Calculated properties

We ran TASK on an O vacancy near the interface of Al2O3 on cation-terminated In0.5Ga0.5As(001) (0.8 Å into the amorphous Al2O3 from interface 2, the lower cation-terminated (001) face of In0.5Ga0.5As against Al2O3, at a site bonded to 1 Al + 1 Ga + 1 In) (remark: one site in one model; a metastable level in HSE06; includes a wider rearrangement of the stack; the same calculation in HSE06 missed its lab check) and found that its 0/-1 CTL relative to the In₀.₅Ga₀.₅As VBM is 0.81 eV. We ran B2GP-PLYP-D3(BJ)//ωB97X-D3(BJ) on dissociative electron capture by gaseous TiCl₃I to give TiCl₂I⁻ and atomic chlorine (remark: not checked against measurements) and found that its thermochemical threshold at 0 K is 1.92 eV. When a substitutional nitrogen impurity (N_O) in an amorphous oxide of Ga and Zn in the atomic ratio 1:1 (where the host O had one 1.89 Å bond to Ga and three bonds to Zn of 1.94, 1.97 and 2.05 Å) is calculated with DD-PBE0 (remark: a learned potential made the glass; not checked against measurements, and a related check on crystals missed; a single hole may be bound too weakly; one site in one model), the (0/+1) defect level below the bottom of the conduction band is 1.96 eV, the (−1/0) defect level below the bottom of the conduction band is 2.19 eV, the (0/+1) defect level above the top of the valence band is 2.23 eV and the (−1/0) defect level above the top of the valence band is 2.00 eV. When the etch step (*Si)2(*SiF)SiF + HF(g) → (*Si)(*SiF)SiF2 + *SiH (HF breaking the Si-Si back bond; doped with As; As in place of a subsurface Si, two bonds from the site) on F-Si(100) surface (2×1, 1 F on each dimer atom) (supercell cross-section 1.18 nm²) is calculated with HSE06-D3(BJ)//r²SCAN+rVV10 (remark: a state is metallic, and so sensitive to the k-mesh; its electronic state is in doubt; its k-points omit Γ, so the gap may be too wide), the calculated initial thin-slab band gap including surface states is 0.00 eV and the calculated electronic band gap of the thin slab in the transition structure, with surface states included is 0.02 eV.